Q: What does ωB97M-V//ωB97X-D3(BJ) give for gaseous MoO2Cl(OEt) (name: chloro(ethoxo)dioxomolybdenum)?
A: The O 2p share of the orbital emptied by vertical ionization is 71 %, the C 2p share of the orbital emptied by vertical ionization is 13 %, the Cl 3p share of the orbital emptied by vertical ionization is 6 %, the H 1s share of the orbital emptied by vertical ionization is 6 % and the root-mean-square radius of the orbital emptied by vertical ionization is 1.9 Å.

Q: What does ωB97M-V//ωB97X-D3(BJ) give for gaseous Me2CO (name: acetone)?
A: The O 2p share of the orbital emptied by vertical ionization is 71 %, the C 2p share of the orbital emptied by vertical ionization is 22 % and the root-mean-square radius of the orbital emptied by vertical ionization is 1.4 Å.